crystal & symmetry & system & functional & computed smallest direct gap [eV] \\
\hline
Y4InN5 & R-3m & - & LAK & 1.767 \\
monoclinic ordered Sn0.25Si0.5Ge0.25O2 & C2 & +3.6% strain along the [010] axis, no transverse cell relaxation & hybrid DFT (HSE06) & 5.311 \\
trigonal Al2LuLaO6 & P-3m1 & - & HSE06@PBE & 5.499 \\
cubic perovskite PTO & - & Pmmm initial structure & PBE0 & 3.471 \\